Simulation summary

Al-terminated θ-CuAl2(110) with one adsorbed Si atom per cell, cut with its top layer 1.35 Å above the next (Al) layer, termination variant 1, 163 Å² surface cell / DFT-r2SCAN / mean Al-Si bond length at the interface with the substrate, added-atom bonds only: 2.60 Å